Calculated properties

a mean-field microkinetic model on rev-vdW-DF2 (worse than guessing on published processes) gives thermal ALD of Rh on Rh(211) from [RhCl(PF3)2]2, then B2H6 (doses: 10 Pa for 2 s then 100 Pa for 10 s, with 5 s purges) (remark: this model missed its lab check; every site acts as a step edge in the model; saturation is unsure, as dense layers rebuild the surface; unlimited, CVD-like growth from an endless supply of gas, with solid Rh2P favoured) a net Rh growth per cycle (200 °C) of 36 atoms/nm², a net Rh growth per cycle (300 °C) of 30 atoms/nm² and a net Rh growth per cycle (400 °C) of 49 atoms/nm².

r²SCAN+rVV10 predicts that tetragonal (P42/nmc) HfO2 with Gd on 6.25% of the cation sites and compensating vacancies on 1.56% of the O sites (clamped to the polar phase's (001) plane at -2% biaxial strain, in its own lowest orientation, one quasi-random Hf30Gd2O63 cell) has an effective coordination number of Gd of 7.8, a mean bond length of Gd of 2.329 Å, an effective coordination number of Hf of 6.8, a mean bond length of Hf of 2.131 Å, an effective coordination number of O of 3.5 and a mean bond length of O of 2.142 Å.

transition-state theory on r²SCAN+rVV10 predicts that tetrakis(tert-butoxo)hafnium adsorbed on a-MoO3 surface (4.1 OH nm⁻²) representing the native oxide of molybdenum (supercell area 1.46 nm², p_gas = 10 Pa) (remark: not checked against measurements; one patch of a glass that a learned potential made) has a log10 of the equilibrium fractional coverage by the intact molecule, ignoring reactions (250 °C) of -6.1.

HSE06 predicts that substitutional gold (Au_Si) in Si (total spin moment of 1 μB in the 0 charge state and 0 μB in the -1 charge state) (remark: the spin is unsure; such energies were too low in their lab check) has a vertical emission energy if radiative (electron capture at charge 0) of 0.40 eV, a vertical photoionization energy (electron release from charge -1) of 0.66 eV, a vertical emission energy if radiative (hole capture at charge -1) of 0.48 eV and a vertical photoionization energy (hole release from charge 0) of 0.73 eV.

r²SCAN ΔSCF on r²SCAN+rVV10 geometries gives an N atom (in C3H10NOSi; bonded to 2 C and Si; accepting an H bond from O) of the adsorbed product of the step O-SiMe2(NMe2)* + H2O → O-SiMe(NMe2)(OH)* + CH4 (earlier: SiMe2(NMe2)2 binds at O-H and loses NMe2 as HNMe2) on (101) surface of α-cristobalite SiO2 with a single-silanol density of 4.9 nm⁻² (surface coverage 0.61 nm⁻²) (remark: its lab check passed, but had no case like this; the product may have lower forms) a core-level N 1s binding energy (from the vacuum level of the adsorbate-free surface, calibrated to one measured line) of 404.25 eV.

RPBE + a wind-force scattering model gives the jump of one solute Co atom into a neighboring Au vacancy in Au (Fm-3m) (2.92 Å jump with fractional vector 0, 0.5, 0.5) (remark: the same calculation in r2SCAN missed its lab check; rough, as its electronic state may switch along the path; two electronic states nearly tie, and the other would give another value; the functionals differ widely) an electron-wind coefficient K, the wind's effective charge times the resistivity (negative if pushed along the electron flow) (current along the jump) of -51 μΩ cm.

PBEsol predicts that LuAuSi (P-6m2) (r2SCAN structure) has a mean Fermi velocity of 5.61 ×10⁵ m/s.

rev-vdW-DF2 gives the CH2C(C)C(CH2)O/Ru(10-11) adsorption system (remark: this method missed its lab check) a formation energy (against CH4(g), H2O(g) and H2(g)) of 3.91 eV.

r2SCAN predicts that polar orthorhombic (Pca21) ZrO2 with Ca on 3.12% of the cation sites and compensating vacancies on 1.56% of the O sites ((111) layer strained biaxially by +3%, random alloy modelled by a single Zr31CaO63 SQS, no domain walls, long axis as 1 and polarization direction as 3, fluorite taken as the nonpolar reference) (remark: not checked against measurements; the polar phase is strongly distorted) has an elastic constant C11 of 188 GPa, an elastic constant C22 of 340 GPa, an elastic constant C33 of 353 GPa, an elastic constant C23 of 101 GPa, an elastic constant C13 of 41 GPa and an elastic constant C12 of 58 GPa.

scalar-relativistic r²SCAN predicts that the isolated neutral Na–Co diatomic system (lowest-lying state found, taken as positive with the positive pole at Co) has a dipole moment (1.6 Å apart) of -3.49 D, a dipole moment (1.8 Å apart) of -3.63 D, a dipole moment (2 Å apart) of -3.87 D and a dipole moment (2.2 Å apart) of -4.15 D.

PBEsol ΔSCF on r²SCAN+rVV10 geometries predicts that a C atom (in CF2; bonded to 2 F, and to 2 Si of the surface) of reacted CF3 (split into CF2 (on Si) and F (on Si)) on bare NiSi(010), in the setting Pnma, whose b is the shortest axis (coverage 0.89 per nm²) (remark: its lab check passed, but had no case like this; the thin slab distorts; the surface is metastable, as it has a lower form; other products may be lower) has a core-level C 1s binding energy (from the Fermi level, calibrated to one measured line) of 287.01 eV.

r²SCAN+rVV10 gives the reaction N-AlMe2* + NH3 + NH3 → N-AlMe(NH2)* + CH4 + NH3 (co-reactant's ligand exchange; following N-H* + AlMe3 → N-AlMe2* + CH4; the grafted Al is bonded to one N and two NH2 of the surface) on β-Si3N4(0001) with 6.0 NH2 and 6.0 NH per nm² (1.50 nm² cell) (remark: other bonds change too) a zero-point correction to the reaction energy (from the separated reactants to the separated products) of 0.00 eV.